Compound	Space group	Method	Result
SrCo(AsO4)(OH)	P212121, orthorhombic	r2SCAN+U	elastic modulus c44 37.3 GPa; elastic modulus c55 40.3 GPa; elastic modulus c66 50.3 GPa
TiCr5	Cmmm	DFT-r2SCAN	average QTAIM charge of Ti 1.01 e; average QTAIM charge of Cr -0.20 e
Li2PaPuO6	R-3, rhombohedral	DFT-r2SCAN	total magnetic moment per atom 0.3 μB/atom
BaAg2F4	I41/a	DFT-r2SCAN	volume per atom 18 Å³ per atom